Calculated properties

[DFT (PBE)] InGaAl2N4 in Pm: lattice parameter a = 5.266 Å, b lattice parameter = 3.246 Å, c-axis lattice parameter = 5.684 Å, crystal density = 5.034 g/cc, mean nearest-neighbour distance = 1.937 Å, interaxial angle β in the conventional cell = 90.18 degrees
[DFT (PBEsol)] Ag2PbSnS4 in C2/m, ε_[100] = +1.6%, uniaxial: lattice parameter a = 12.68 Å, b lattice parameter = 3.847 Å, c-axis lattice parameter = 6.780 Å, crystal density = 6.859 g/cc, mean nearest-neighbour distance = 2.676 Å, smallest first-neighbour distance of silver = 2.642 Å